Calculated properties

RPBE on r2SCAN geometries run on zirconium nitride (ZrN) in Fm-3m, cubic, hafnium diffusion via vacancies, occupying the Zr lattice site, associated with a missing Zr atom (remark: not checked against measurements) finished: solute–vacancy binding enthalpy at 0 K (positive when the pair is bound) = 0.05 eV
optB86b-vdW on r2SCAN geometries run on Ru2Al3 in I4/mmm, Na migration by the vacancy mechanism, on Al's site, paired with a vacancy of Al (remark: not checked against measurements) finished: solute–vacancy binding enthalpy at 0 K (positive when the pair is bound) = 0.25 eV
DFT-r2SCAN run on RuTi in Pm-3m, cubic, nickel diffusion via vacancies, occupying the Ru lattice site, associated with a missing Ru atom (remark: not checked against measurements) finished: solute–vacancy binding enthalpy at 0 K (positive when the pair is bound) = 0.04 eV
optB86b-vdW on r2SCAN geometries run on AlSc in Pm-3m, cubic, chromium diffusion via vacancies, occupying the Al lattice site, associated with a missing Al atom (remark: not checked against measurements) finished: solute–vacancy binding enthalpy at 0 K (positive when the pair is bound) = -0.09 eV
optB86b-vdW on r2SCAN geometries run on zirconium carbide (ZrC) in Fm-3m, cubic, yttrium diffusion via vacancies, occupying the Zr lattice site, associated with a missing Zr atom (remark: not checked against measurements) finished: solute–vacancy binding enthalpy at 0 K (positive when the pair is bound) = 0.61 eV
DFT-r2SCAN run on AlOs in Pm-3m, cubic, lanthanum diffusion via vacancies, occupying the Al lattice site, associated with a missing Al atom (remark: not checked against measurements; in the lowest pair an atom of Os has filled the Al vacancy and left its own site empty) finished: solute–vacancy binding enthalpy at 0 K (positive when the pair is bound) = 1.40 eV
PBEsol on r2SCAN geometries run on ditungsten carbide (W2C) in P-31m, trigonal, tin diffusion via vacancies, occupying the W lattice site, associated with a missing W atom (remark: not checked against measurements; the host rearranges differently round the pair and the lone vacancy) finished: solute–vacancy binding enthalpy at 0 K (positive when the pair is bound) = 1.38 eV
RPBE on r2SCAN geometries run on IrO2 in P42/mnm, K migration by the vacancy mechanism, on Ir's site, paired with a vacancy of Ir (remark: not checked against measurements; a structure wasn't relaxed in its final electronic state; the host rearranges differently round the pair and the lone vacancy) finished: solute–vacancy binding enthalpy at 0 K (positive when the pair is bound) = 0.54 eV